First-principles data

- Sc2CuAlO5 in P3m1: MS-B86bl (remark: doubtful: the gap is so narrow that the bands may be inverted) reciprocal of the direction-averaged inverse hole effective mass 3.193 m_e
- YCo2Ge2 in I4/mmm: vdW-DF-cx average volume per atom 15.5 A^3/atom
- NiAl2 in C2/m, -1.5% biaxial strain in the (100) plane: DFT (LDA) density of electronic states g(E) within roughly 0.2 eV on either side of the Fermi level 0.431 states/eV per atom, strain energy 4.333 meV/atom, mean biaxial stress (tension positive) -3.464 GPa
- C2H2N2S in Pnma, at 8 GPa: MACE-MPA-0+D3(BJ) (machine-learned potential) average volume per atom 9.6 A^3/atom
- Cd3Be2STe4 in Cm: PBEsol+D3(BJ) (remark: doubtful: it includes the strain energy of another functional's geometry) heat of formation -0.33 eV per atom
- ZrSnSe4, two-dimensional crystal: r²SCAN+rVV10 work function 6.20 eV
- CoC4N2H4Br2 in Cmmm, with the lattice vectors of CoC4N2H4Cl2: r²SCAN+rVV10 largest on-site spin moment 0.958 μB
- SiCl3 in R-3, at 1.5 GPa: HSE06+D3 calculated band gap 6.22 eV